{"compound": "(CH3)3CNH2(ads) → CH3C(CH2)(CH3)NH2(ads) + H(ads) on Mo(110) at a F precoverage of 10.7 nm⁻²", "system": "A = 1.12 nm²", "method": "optB88-vdW//rev-vdW-DF2", "remark": "the same calculation in rev-vdW-DF2 missed its lab check on clean surfaces' barriers; the layer has a lower arrangement that the search missed; the layer rearranges into a higher form than its reference, and a lower one may exist; any barrier to entering the layer is left out", "apparent activation energy relative to the gas-phase reactant [eV]": -0.61}
{"compound": "the reaction (CH3)2NNH2* → N(CH3)2* + NH2* on Ir(111) precovered with 2.5 Me-amd per nm²", "system": "1.61 nm² cell, Me-amd: N,N'-dimethylacetamidinate", "method": "RPBE//rev-vdW-DF2", "remark": "any barrier to entering the layer is left out", "apparent activation energy relative to the gas-phase reactant [eV]": 1.19}
{"compound": "O2_ads → 2 O_ads on Rh(211) (preadsorbed Cp, 1.7 nm⁻²)", "system": "A = 1.78 nm²", "method": "r2SCAN+rVV10//rev-vdW-DF2", "remark": "the same calculation in rev-vdW-DF2 missed its lab check on clean surfaces' barriers; the search may have missed a lower arrangement of the layer; any barrier to entering the layer is left out; the slab's lower magnetic state isn't used", "apparent activation energy relative to the gas-phase reactant [eV]": -2.03}
{"compound": "breakdown of RuCl2(CO)3* into RuCl2(CO)2* and CO* on an Ru(0001) surface carrying a preadsorbed Al layer of 13.8 atoms per nm²", "system": "A = 1.02 nm²", "method": "rev-vdW-DF2", "remark": "this method missed its lab check on clean surfaces' barriers; the surface itself rearranges; only an estimate, as no saddle converged", "apparent activation energy relative to the gas-phase reactant [eV]": -2.27, "coverage-induced shift of the transition-state energy from its clean-surface value, both relative to the gas phase [eV]": 2.36}
{"compound": "reaction Ni(tmeda)Cl2* → NiCl2* + tmeda* on Al/Ni-terminated NiAl(110) precovered with 5.5 C2H5 per nm²", "system": "1.64 nm² cell, tmeda: tetramethylethylenediamine", "method": "optB88-vdW//rev-vdW-DF2", "remark": "the same calculation in rev-vdW-DF2 missed its lab check on clean surfaces' barriers; the layer has a lower arrangement that the search missed; the search may have missed a lower arrangement of the layer; any barrier to entering the layer is left out; DFT didn't follow the whole path", "apparent activation energy relative to the gas-phase reactant [eV]": -0.51}